Simulation summary

GGA-PBEsol run on Al₂B₂CoMn₂ (100) in Cmmm, 4.3 Å thick film finished: WF = 4.49 eV
r²SCAN run on Ag₂BaIn₄Rh (11-20) in R-3m, 11.5 Å thick film finished: WF = 3.72 eV
vdW-DF3-opt1 run on Ga₂PdSc₄Zn, (11-20)-oriented slab, roughly 9 Å in thickness, corresponding to a {110} face of the cubic parent finished: WF = 3.84 eV
GGA-PBEsol run on PdZn₅, (010)-oriented slab, roughly 12 Å in thickness, outermost Zn sites occupied by Mg finished: WF = 3.48 eV
r²SCAN+rVV10 run on GeS₅Se₅Sn₄, neutral S monovacancy (V_{S}) (site 1 of 5) in a sheet, simulation box of 30 atoms (remark: doubtful) finished: WF = 5.48 eV
HSE run on BaP₂Pd₂Sr (11-20) in P-3m1, 6.2 Å thick film finished: WF = 2.87 eV
HSE run on AlGa₄La₅ (110) in P4/mmm, 10.5 Å thick film finished: WF = 2.77 eV
GGA-PBEsol run on Co₃Cu₄ (100) in I4mm, 6.2 Å thick film finished: WF = 4.53 eV
r²SCAN run on Ba₃Ca₂Sr (110) in P4/mmm, 9.9 Å thick film (remark: doubtful: the cells may differ in a second way, such as a distortion that only some of them made, so their differences needn't come from the stated change) finished: WF = 2.47 eV
LDA run on Nb₂Se₃ in P3m1, 2D slab, 1 monolayer (remark: doubtful) finished: WF = 5.40 eV
optPBE-vdW run on Al₂MgPdPt₂Zr₃ (110) in Amm2, 6.9 Å thick film finished: WF = 3.83 eV
HSE12s+SOC run on CCoLa (010) in P2₁/c, 9.3 Å thick film finished: WF = 2.56 eV
HSE run on Ba₂La₄O₂Sb₃ (101) in I4/mmm, 4.8 Å thick film finished: WF = 2.55 eV
r²SCAN run on CuHfPd₂, (100)-oriented slab, ~8 Å thick ({110} of the parent tetragonal lattice), outermost Cu replaced by Au finished: WF = 4.41 eV
HISS run on CsMo₃Te₃, (10-10)-oriented slab, slab thickness of about 9 Å (remark: doubtful: the k-mesh, or the interpolation on it, may be too coarse) finished: WF = 3.18 eV
r²SCAN run on RhAuIn4, (101) film, about 7 Å thick ({111} on the underlying cubic axes) finished: WF = 4.15 eV
rVV10 run on Br₆MgSc₂ in C2/m, 2D slab, N = 3 layers finished: WF = 3.86 eV
HSE run on CaYCu2Ge2 in P-3m1, (11-20) surface, 4.2 Å film finished: WF = 3.21 eV
HISS run on MnNi₃ (0001) in P6₃/mmc, 6.1 Å thick film (remark: doubtful) finished: WF = 4.20 eV
HSE run on Nb in Cccm, (001) surface, 21.6 Å film finished: WF = 4.65 eV; vs experiment: Nb (bcc, Im-3m): work function = 4.02 eV (single crystal, (001) face)
GGA-PBEsol run on BaPd2P4 in I4/mmm, (100) surface, 6.8 Å film finished: WF = 4.05 eV
GGA-PBEsol run on GeNbTa (001) in Pnma, 12.7 Å thick film finished: WF = 4.39 eV
BEEF-vdW run on CuPd₂Sc (100) in I4/mmm, 10.1 Å thick film finished: WF = 4.06 eV
GGA-PBEsol run on GaIn₄Ti₅ (110) in P4/mmm, 4.1 Å thick film finished: WF = 4.18 eV